Simulation summary

We ran HSE06 with spin–orbit coupling on negative charge carriers (e⁻) in PbIn₄Sr₃ (space group Cmcm) and found that its 600 K Seebeck coefficient when doped to 1e+18 carriers per cubic centimeter is 2 μV K⁻¹, its 600 K Seebeck coefficient when doped to 1e+19 carriers per cubic centimeter is 2 μV K⁻¹ and its 600 K Seebeck coefficient when doped to 1e+20 carriers per cubic centimeter is 0 μV K⁻¹.
When Fe(SeO4)F (space group C2/c) is calculated with r2SCAN+U, the square root of the per-axis mean-square displacement (MSD) of Fe at 0 K is 0.041 Å, the square root of the per-axis mean-square displacement (MSD) of Se at 0 K is 0.036 Å, the square root of the per-axis mean-square displacement (MSD) of O at 0 K is 0.063 Å and the square root of the per-axis mean-square displacement (MSD) of F at 0 K is 0.065 Å.
When the 193Ir Mössbauer effect in IrFeMnGe (space group Pmn2₁) is calculated with r2SCAN, the Ir Mössbauer ΔE_Q is 0.85 mm/s, the electric field gradient V_zz at Ir is 5.47 ×10²¹ V/m² and the η_Q(Ir) is 0.20.
When OsCuF₇ (space group Imma) is calculated with r2SCAN+U, the modulus of the osmium nuclear quadrupole coupling e²Qq/h is 469 MHz and the highest nuclear quadrupole resonance frequency of osmium is 236 MHz.
We ran r2SCAN+U shifted to the HSE06 gap on MnO₅Se (space group C2/c) and found that its threshold energy for direct absorption of 10 per micrometer is 2.56 eV.
We ran r2SCAN on GaZn₆Ir₂ (space group C2/m) and found that its electric field gradient V_zz at Ir is -10.9 ×10²¹ V/m², its η_Q(Ir) is 0.69, its modulus of the iridium nuclear quadrupole coupling e²Qq/h is 216 MHz and its highest nuclear quadrupole resonance frequency of iridium is 116 MHz.
We ran HSE06 on a pair made of an interstitial H atom and the O self-interstitial in monoclinic ZrO₂ and found that its E_bind (> 0 is attractive) for Fermi level at the host's own trapped hole's level is -0.17 eV.
When AlHg₂KS₄ (space group I222) is calculated with r2SCAN+rVV10, the electric field gradient V_zz at Hg is -62.3 ×10²¹ V/m² and the η_Q(Hg) is 0.18.
When Pt₂CoSc₈ (space group C2/m) is calculated with r2SCAN, the electric field gradient V_zz at Pt is -19.5 ×10²¹ V/m² and the η_Q(Pt) is 0.42.
We ran r2SCAN on IrZr₃Sc₃Te₂ (space group P6̄2m) and found that its electric field gradient V_zz at Ir is 28.8 ×10²¹ V/m², its η_Q(Ir) is 0.00, its modulus of the iridium nuclear quadrupole coupling e²Qq/h is 567 MHz and its highest nuclear quadrupole resonance frequency of iridium is 284 MHz.
We ran r2SCAN+rVV10 on MnAu₂(CN)₈·8H₂O (space group P1̄) and found that its η_Q(Mn) is 0.27.
When V2OF5 (space group P1) is calculated with GW (G0W0@r2SCAN), the theoretical E_gap is 1.73 eV.
We ran r2SCAN with spin–orbit coupling on Al₂MnNb₆ (space group P6̄2m) and found that its magnetic anisotropy constant K is -0.23 MJ/m³ and its magnetocrystalline energy is -0.22 meV per magnetic atom.
We ran HSE06 on Nb₂LaSrO₈ (space group I4̄) and found that its max. abs. magnetic moment per O atom (within atomic spheres) is 0.37 μ_B.
When interstitial Ge in CaGeO3 perovskite (space group Pnma) (in the growth that favours it most) is calculated with r2SCAN with HSE06 band edges (remark: further charges may be stable), the defect formation energy at the valence band maximum (q = +4) is -4.15 eV, the defect formation energy at the valence band maximum (q = +3) is -1.58 eV and the defect formation energy at the valence band maximum (q = +2) is 0.67 eV.
When the Ba self-interstitial in tetragonal MoBaO₄ is calculated with r2SCAN with HSE06 band edges (remark: further charges may be stable), the (1+/2+) defect level above the top of the valence band is 4.07 eV, the (1+/2+) defect level below the bottom of the conduction band is 1.51 eV, the (0/1+) defect level above the top of the valence band is 4.68 eV and the (0/1+) defect level below the bottom of the conduction band is 0.91 eV.
When a Ta contact to InAlAs₂(001) is calculated with r2SCAN with HSE06 band edges (remark: this method failed a lab check: a barrier's change between two contacts on one III–V crystal; this method failed a lab check: a barrier's change between two nitrides or other such compounds on Si or Ge), the electron Schottky barrier is 0.51 eV and the hole Schottky barrier is 0.85 eV.
We ran r2SCAN on Ga₂Ca₃Sr₂ (space group C2/m) and found that its partial DOS of Sr 4d states at E_F per eV and Sr atom is 0.78, its partial DOS of Ca 3d states at E_F per eV and Ca atom is 0.54, its partial DOS of Ga 4s states at E_F per eV and Ga atom is 0.023 and its partial DOS of Ga 4p states at E_F per eV and Ga atom is 0.89.
We ran r2SCAN on the Hf₃Pd/a-SiO₂ interface (remark: a learned potential made the glass; the effective work function missed its lab check) and found that its ideal work of separation with unrelaxed surfaces is 2.339 J m-2.
When LaO (space group P63/m) is calculated with r2SCAN+rVV10, the DOS at the Fermi level is 0.36 per eV per atom and the bare Sommerfeld coefficient is 1.72 mJ/(mol K²).
When substitutional Co on the Hf site in HfSrO₃ (space group Pnma) (under the most favorable growth conditions for the defect) is calculated with r2SCAN with HSE06 band edges, the energy of defect formation with the Fermi level at the gap centre is 0.18 eV.
When substitutional Br on the Se site in dzharkenite (FeSe₂) is calculated with HSE06 (remark: further charges may be stable), the (0/1+) defect level above the top of the valence band is 1.36 eV and the (0/1+) defect level below the bottom of the conduction band is 0.22 eV.
When negative charge carriers (e⁻) in CdMg₄S₅ (space group P3m1) is calculated with r2SCAN with spin–orbit coupling, the 600 K Seebeck coefficient when doped to 1e+18 carriers per cubic centimeter is -417 μV K⁻¹, the 600 K Seebeck coefficient when doped to 1e+19 carriers per cubic centimeter is -219 μV K⁻¹ and the 600 K Seebeck coefficient when doped to 1e+20 carriers per cubic centimeter is -50 μV K⁻¹.
When the 193Ir Mössbauer effect in IrNaRb₃O₄ (space group C2/c) is calculated with r2SCAN, the Ir Mössbauer ΔE_Q is 8.39 mm/s, the electric field gradient V_zz at Ir is 54.4 ×10²¹ V/m² and the η_Q(Ir) is 0.03.
We ran r2SCAN on Ga₃Co₄Ge (space group P4/mmm) and found that its first (lowest) plasmon energy is 19.89 eV and its width of the hyperbolic frequency range is 0.00 eV.
We ran r2SCAN on the 193Ir Mössbauer effect in IrNi₆Mo₂ (space group Fmmm) and found that its Ir Mössbauer ΔE_Q is -0.27 mm/s, its electric field gradient V_zz at Ir is -1.72 ×10²¹ V/m² and its η_Q(Ir) is 0.25.
We ran r2SCAN+rVV10 shifted to the HSE06 gap on C₄H₄N₄O₂ (space group Pccn) and found that its Abbe number (ν_d) is 9.8.
We ran r2SCAN+rVV10 on the 193Ir Mössbauer spectrum of La3IrS2 (space group I4/mmm) and found that its Ir Mössbauer ΔE_Q is 6.11 mm/s, its electric field gradient V_zz at Ir is 39.6 ×10²¹ V/m² and its η_Q(Ir) is 0.00.
When Ca6Pd2AuN (space group P21/c) is calculated with r2SCAN, the electric field gradient V_zz at Au is -6.01 ×10²¹ V/m², the η_Q(Au) is 0.15, the modulus of the gold nuclear quadrupole coupling e²Qq/h is 79.5 MHz and the highest nuclear quadrupole resonance frequency of gold is 39.9 MHz.
We ran r2SCAN on the 193Ir Mössbauer spectrum of Ni2RhIr (space group I-4m2) and found that its Ir Mössbauer ΔE_Q is 0.13 mm/s, its electric field gradient V_zz at Ir is 0.82 ×10²¹ V/m² and its η_Q(Ir) is 0.26.
We ran r2SCAN+rVV10 with HSE06 band edges on a film of cubic RbI(110) on cubic SiC₂N₄(110) and found that its valence-band edge of RbI above that of SiC₂N₄ is 1.47 eV and its conduction-band edge of RbI above that of SiC₂N₄ is 0.52 eV.
We ran r2SCAN on BaSi₇N₁₀ (space group Pc) (remark: signs depend on the cell's orientation) and found that its d33 (SHG) is 0.13 pm/V and its d11 (SHG) is 0.00 pm/V.